SCAN gives CsRb3Pb4Br12 (#229) a harmonic mean of the directional hole effective masses of 0.175 m_0.

HSE gives a neutral Mo vacancy in TaWMo2 (#123) (32-atom supercell) an electronic DOS in a window of about ±0.4 eV centered on the Fermi energy of 0.477 states/eV per atom.

DFT-LDA predicts that the (001) surface of BiAlO3 (Pcca) (4.9 Å film) has a computed Eg (direct) of 2.223 eV.

PET-OMat-S (machine-learned potential) gives a Ni dopant on a Co site in ThCoSb (#216) (1/8 substitution) a ΔE_sub of -0.3 eV.

GGA-PBEsol gives an Al dopant on a W site in 2H-tungsten diselenide (1/8 substitution) a computed largest Eg near the Fermi energy of 0.667 eV and a computed energy gap between occupied and unoccupied states of 0.000 eV. Measurements on undoped WSe2 (layer-type, P63/mmc) find a band gap of 1.2 eV.

SevenNet-0 (machine-learned potential) predicts that a neutral F vacancy in a sheet of YFBr2 (36 atoms per supercell, pure elements as reference) has an energy of formation of 5.6 eV.

DFT-LDA predicts that Ba2SbSnP(100) surface (#11) (7.4-Å-thick slab) has an E_vac − E_VBM of 3.0 eV.

SCAN+rVV10 gives LuTeH (#187) an atomic volume of 18 A^3/atom.

MS-B86bl predicts that a neutral Ge interstitial in Mn2CrGeS6 (#146) (30-atom supercell) has an electronic DOS in a window of about ±0.4 eV centered on the Fermi energy of 0.414 states/eV per atom, a DOS spin polarization near EF of -25.21 %, a total spin magnetic moment of the cell of 21.12 Bohr magnetons and a highest spin magnetic moment among all atomic sites of 3.330 Bohr magnetons.

r²SCAN gives Ni2CuAl(100) surface (#119) (5.3-Å-thick slab) a work function φ of 4.6 eV.

GGA-PBEsol predicts that calcium nitride(100) surface (#12) (19.4-Å-thick slab) has an E_vac − E_VBM of 2.6 eV.

r²SCAN gives ScRuIn(10-10) surface (#189) (17.5-Å-thick slab) an electronic DOS in a window of about ±0.2 eV centered on the Fermi energy of 0.641 states/eV per atom.